First-principles data

| Crystal | Space group | Case | Theory | Remark | Result |
|---|---|---|---|---|---|
| ZrO2:(Al,Ta) in the polar Pca2₁ phase, on 12.5% and 12.5% of cation sites respectively | - | fully relaxed, one Zr24Al4Ta4O64 special quasirandom structure (SQS), single-domain, x_1 along the long axis and x_3 along P, with P referenced to fluorite | r2SCAN+rVV10 | not checked against measurements | elastic stiffness coefficient c44 (Voigt notation) 72 GPa; elastic stiffness coefficient c55 (Voigt notation) 50 GPa; elastic stiffness coefficient c66 (Voigt notation) 89 GPa |
| tetragonal Lu2Cu2In | P4/mbm | r2SCAN-relaxed structure | PBEsol + Boltzmann transport with a constant relaxation time | the same calculation in r2SCAN missed its lab check on Hall coefficients for a constant mean free path; so anisotropic that a polycrystal's value can lie far from the mean | ordinary RH at 295 K (H ∥ a, low-field limit, negative if electron-like) 1.85 ×10⁻¹⁰ m³/C; low-field ordinary Hall coefficient RH at 295 K for B ∥ c 1.96 ×10⁻¹⁰ m³/C; directionally averaged low-field Hall coefficient R0 at T = 295 K 1.89 ×10⁻¹⁰ m³/C |
| atomic H adsorbed on Ru(0001) precovered with 7.9 O per nm² | - | 1.02 nm² cell | RPBE//rev-vdW-DF2 | the same calculation in rev-vdW-DF2 missed its lab check on clean surfaces | formation energy w.r.t. H2 gas -0.09 eV; ΔΔE_ads vs. clean surface (positive = weaker binding) 0.39 eV |
| gas-phase ion-pair formation e⁻ + TaCl4(OtBu) → TaCl3(OtBu)⁺ + Cl⁻ + e⁻ | - | - | B2GP-PLYP-D3(BJ)//ωB97X-D3(BJ) | not checked against measurements | thermochemical threshold at 0 K 6.56 eV |
| a-In–Ga–Zn–O with cation ratio In:Ga:Zn = 10:1:1 | - | O atom (neighbours In at 2.12 Å (which has 6 O), In at 2.19 Å (6 O), In at 2.20 Å (6 O)), no defects, quench #1, broadening = 1 eV, energy calibrated to expt. ZnO peak | LAK with a full core hole on r2SCAN geometries | such values missed their lab check; a learned potential made the glass | O K-edge XANES onset energy at σ = 0.25 Mb 531.13 eV; normalized first moment of the O K-edge XAS spectrum over 528–548 eV 538.19 eV; O K-edge XANES peak energy (peak 1 of 3) 533.2 eV; position of the 2nd of 3 oxygen K-edge absorption peaks 537.0 eV; photon energy at the 3rd of 3 O K-edge absorption maxima 540.4 eV |
| F-covered Mo(110) at a coverage of 21.5 F atoms/nm², starting from the clean surface | - | removal of one surface atom as MoF4(g), surface unit cell of 0.84 nm² | r2SCAN+rVV10 | not checked against measurements; a rebuilt layer, which a real surface needn't reach; an upper bound | E_rem, lowest value among the sites found, any ligands sourced from the surface 1.86 eV |
| the gas-phase dissociative ionization e⁻ + ZnMe2(PMe3) → ZnMe2 + PMe3⁺ + 2 e⁻ | - | - | r2SCAN-D4//ωB97X-D3(BJ) | not checked against measurements | thermochemical threshold at 0 K 7.85 eV |
| NiCl2(10-14) | - | reaction Ni(CH3CN)* + 2 Cl* → Ni vacancy + NiCl2(CH3CN)(g) at a top Ni atom (originally bonded to 5 Cl), surface unit cell of 1.44 nm² | ωB97M-V//r2SCAN+rVV10 | not checked against measurements | energy to desorb the etch product 3.38 eV |
| gas-phase reaction CH3C(CH2)OH → CH3CCH + H2O | - | - | rev-vdW-DF2//PBE0-D3(BJ) | the same calculation in ωB97M-V missed its lab check on main-group barriers | enthalpy of activation at 298 K for a single step 306.5 kJ mol⁻¹ |
| hexagonal CaZn5 | P6/mmm | - | r2SCAN + Boltzmann transport | this method missed its lab check | phonon-limited electrical resistivity along a at 673 K 33.3 μΩ·cm; electrical resistivity due to phonon scattering at 673 K, current along c 21.7 μΩ·cm; direction-averaged phonon-limited resistivity at 673 K 28.3 μΩ·cm |
| amorphous In-Ga-Zn oxide (In:Ga:Zn = 1:3:2) | - | O atom (bonded to 1 In and 3 Zn at 1.94 to 2.14 Å), defect-free, quenched sample 2 | r2SCAN | such values missed their lab check; a learned potential made the glass | ¹⁷O quadrupole coupling constant (C_Q) -2.63 MHz; EFG asymmetry parameter η 0.58 |
| AlN (wurtzite), Sc content 16.7% of cation sites | - | Al40Sc8N48 SQS (one configuration), (0001) film strained biaxially by -1%, homogeneous +P to -P or reverse switching through the layered hexagonal structure | PBEsol | the same calculation in r2SCAN+rVV10 missed its lab check; real films switch at far lower fields | forward intrinsic coercive field (maximum-slope estimate from the switching path) 31.9 MV/cm; intrinsic Ec from the steepest slope of the path (backward) 32.1 MV/cm |
| model 2 of the a-SiO2/a-InGaZnO4 interface with a nearby oxygen vacancy | - | a-SiO2 side, 1.7 Å from interface 1, site with 2 Si nearest neighbors | HSE06 | one site in one model | total spin moment in charge state +2 0.00 Bohr magnetons; shortest Si–Si internuclear distance across the vacancy with defect charge q = +2 4.53 Å |
| a-Si3N4 with 4.3 NH2/nm² and 4.3 NH/nm² | - | surface N atom (bonded to 3 Si, and to Zr of the adsorbate; 1.5 Å below the adsorbate-free surface's top heavy atom) beside intact adsorbed ZrCl4, adsorption density 0.86 nm⁻² | r2SCAN+rVV10 | one small patch, and a learned potential made the glass; the surface is metastable, as it has a lower form | shortest N-Si bond distance 1.79 Å; maximum N–Si bond length 1.85 Å; N–Zr bond length to the adsorbate 2.34 Å |
| gaseous WClBr4 | - | name: tetrabromochlorotungsten | ωB97M-V//ωB97X-D3(BJ) | - | W 5d character of the added electron's orbital in the geometry-optimised anion 66 %; Br 4p character of the added electron's orbital in the geometry-optimised anion 23 %; Cl 3p character of the added electron's orbital in the geometry-optimised anion 8 %; rms radius of the anion orbital holding the extra electron after geometry relaxation 1.8 Å |
| gas-phase SnF(OH)3 fragmenting into Sn(OH)3 and atomic fluorine | - | - | B2GP-PLYP-D3(BJ)//ωB97X-D3(BJ) | not checked against measurements | bond strength (BDE, 0 K) 4.77 eV |
| a-Al2O3 (7.2 OH/nm²) | - | reaction O-H* + Hf(NO3)4 → O-Hf(NO3)3* + HNO3, 1.11 nm² supercell, gas pressure 10 Pa | transition-state theory on optB88-vdW//r2SCAN+rVV10 | r2SCAN+rVV10 missed its lab check on sticking probabilities; one patch of a glass that a learned potential made; other bonds change too; the slab has a lower form | log10 of the reverse rate constant in s⁻¹ at 250 °C 10.5; log10 of the probability of reaction per gas-surface collision at 250 °C 0.0 |
| heavily silicon-doped β-Ga2O3 (C2/m) with dopants occupying 8.33% of the gallium sites (3.2×10²¹ atoms/cm³) | - | neutral dopant in a periodic supercell, site coordinated by 4 O, undoped r2SCAN lattice parameters, without SOC | r2SCAN | the same calculation in HSE06 missed its lab check | calculated shift in bandgap energy from the undoped to the doped crystal (host-like band edges) -0.035 eV |
| gas-phase ion-pair formation e⁻ + ZrCl3(OiPr) → ZrCl3⁻ + OiPr⁺ (rearranged) + e⁻ | - | - | PBE0-D3(BJ)//ωB97X-D3(BJ) | not checked against measurements; a ground state's spin is unsure | thermochemical threshold at 0 K 9.32 eV |
| bulk SiGe (F-43m) in which 3.7% of the germanium sites are occupied by tin (impurity density 8.7×10²⁰ cm⁻³) | - | ordered alloy, periodically repeated neutral dopants, lattice constants fixed at the undoped r2SCAN values, no SOC | r2SCAN | not checked against measurements | Ω_cell × rms electron–dopant matrix element Mkk′ for k and k′ 1.07 Å⁻¹ apart at 0.12 eV from the band edge 5 eV Å³ |
| thermal ABC-type ALD of NiSi (A = NiCl2, B = Si2Cl6, C = H2) on Ni/Si-terminated NiSi(111) | - | doses: 10 Pa for 2 s then 100 Pa for 10 s then 100 Pa for 10 s, with 5 s purges | a mean-field microkinetic model on rev-vdW-DF2 (worse than guessing on published processes) | this model missed its lab check; growth from the precursor alone may be false; self-limited growth, off the film's composition, with solid NiCl2 favoured; not yet steady; growth may be false, as a reactant would probably just condense | net Ni gain per ALD cycle at a substrate temperature of 100 °C 0.51 atoms/nm²; net Si gain per ALD cycle at a substrate temperature of 100 °C 0.00 atoms/nm² |
| zinc blende cadmium sulfide | F-43m | nitrogen substituting for sulfur (NS), μi = μi(pure element) for every species | r2SCAN with HSE06 band edges | not checked against measurements | formation energy with the Fermi level at midgap 3.85 eV; preferred defect charge q with the electron chemical potential at mid-gap -1 e |
| gaseous CHClI⁻ | - | singlet, anion of: chloroiodomethyl radical | ωB97X-D3(BJ) | - | Hirshfeld atomic charge of C -0.35 e; Hirshfeld atomic charge of H -0.01 e; Hirshfeld atomic charge of Cl -0.27 e; Hirshfeld atomic charge of I -0.36 e |
| a-SiO2 with 4.1 OH/nm² | - | etch step (*O)3Si(OH) + HCl(g) + H2O(g) → (*O)3SiCl + H2O(g) + H2O(g) (HCl replacing OH, with H2O as the proton's relay), initial Si site coordination: 4 O at 1.59/1.61/1.64/1.65 Å, A_cell = 1.45 nm² | HSE06-D3(BJ)//r2SCAN+rVV10 | not checked against measurements; one patch of a glass that a learned potential made; one site of one small amorphous model; the surface is metastable, as it has a lower form | reaction energy ΔE = E(separated products) − E(separated reactants) 0.47 eV; E_rxn at the best site found, isolated reactants to isolated products 0.34 eV; ΔE from separated reactants to adsorbed products, prior to desorption -0.24 eV; E_des of both gaseous products 0.71 eV |
| gas-phase dissociative ionization e⁻ + BiMe2 → BiMe⁺ + CH3 + 2 e⁻ | - | - | B2GP-PLYP-D3(BJ)//ωB97X-D3(BJ) | not checked against measurements | thermochemical threshold at 0 K 9.15 eV |
| the product complex of the gas-phase ligand exchange Ni(acac)2 + AlH3 → NiH(acac) + AlH2(acac) | - | triplet; acac: acetylacetonate | r2SCAN-D4//ωB97X-D3(BJ) | not checked against measurements; a ground state's spin is unsure | ΔH(298 K) relative to separated reactants -188.2 kJ mol⁻¹ |
| Hf0.5Zr0.5O2:(Lu,Ta) in the polar Pca2₁ phase, on 12.5% and 12.5% of cation sites respectively | - | no applied stress, one quasirandom Hf12Zr12Lu4Ta4O64 supercell, single-domain homogeneous reversal by way of the T phase (P4_2/nmc) | HSE06 on r2SCAN+rVV10 geometries | not checked against measurements | polarisation switching barrier 47.4 meV per formula unit |
| rearranged form of bare C54-TiSi2(001), after adsorbing 11.5 Cl per nm² | - | surface unit cell of 1.57 nm² | r2SCAN+rVV10 | a rebuilt layer, which a real surface needn't reach | number of cleaved back bonds in the supercell 34 |
| cobalt disilicide (113) | - | CaF2 type, unreconstructed, vicinal of (111), intact Si-Co-Si terrace layer, 2nd lowest-energy edge (PBEsol, midpoint μ), min. CN = 5 at Si, stoichiometric | RPBE on rescaled PBEsol geometries | not checked against measurements | work function 4.77 eV |
| monoclinic hafnium oxide | P21/c | tungsten substituting for hafnium paired with silicon substituting for hafnium (WHf–SiHf), charge +2, C1 symmetry, local vibrational mode: the 2nd highest of 2, mainly a stretch of O-Si | r2SCAN | its lab check passed, but had no case like this | change in harmonic wavenumber when the defect's silicon-28 atom is replaced by silicon-30 -6.6 cm⁻¹; Δω_harm (¹⁶O → ¹⁸O at an O site 1.66 Å from the defect Si) -26.9 cm⁻¹ |
| a-In–Ga–Zn–O with cation ratio In:Ga:Zn = 2:3:1 | - | O atom (bonded to 1 In and 3 Ga at 2.01 to 2.18 Å), quenched, defect-free, sample ID 1 | r2SCAN with semicore states | such values missed their lab check; a learned potential made the glass | ¹⁷O quadrupole coupling constant (C_Q) -2.58 MHz |
| the reaction AlH(CH3)2Cl* + RuCl(CO)3* → Al(CH3)2Cl* + RuHCl(CO)3* on Al-terminated RuAl(100) | - | - | harmonic transition-state theory on RPBE//rev-vdW-DF2 | no saddle, as the path falls straight to the products | log10 of the site-normalized forward rate constant in s⁻¹ at unit coverages, 200 °C 0.8; log10 of the site-normalized forward rate constant in s⁻¹ at unit coverages, 300 °C 3.0; log10 of the site-normalized forward rate constant in s⁻¹ at unit coverages, 400 °C 4.5; log10 of the reverse rate coefficient in s⁻¹ per surface site at 300 °C, for unit coverages of the reacting species 3.0 |